formula & functional & remark & energy change of the surface reaction, each species adsorbed on its own [eV] \\
\hline
the reaction H2* + O* → OH* + H* on Ru(10-15) & optB88-vdW//rev-vdW-DF2 & not checked against measurements & -0.29 \\